Calculations on the gas-phase dissociation Rh(hfac)(C2H4) → Rh(C2H4) + hfac (hfac: hexafluoroacetylacetonato) with PBE0-D3(BJ)//ωB97X-D3(BJ) (remark: not checked against measurements) yield a 0 K bond dissociation energy of 3.71 eV.
Calculations on the unimolecular gas-phase decomposition of CuCl(OH) to CuCl + OH with B2GP-PLYP-D3(BJ)//ωB97X-D3(BJ) (remark: not checked against measurements; the double hybrid and the other functionals disagree) yield a 0 K bond dissociation energy of 1.82 eV.
With ωB97M-V//ωB97X-D3(BJ), we obtain for the gas-phase dissociation Me2SO2 → CH3SO2CH2 + H (parent molecule: dimethyl sulfone) (remark: not checked against measurements) a 0 K bond dissociation energy of 4.45 eV.
With B2GP-PLYP-D3(BJ)//ωB97X-D3(BJ), we obtain for the gas-phase dissociation WF5(NEt2) → WF4(NEt2) + F (remark: not checked against measurements) a 0 K bond dissociation energy of 4.52 eV.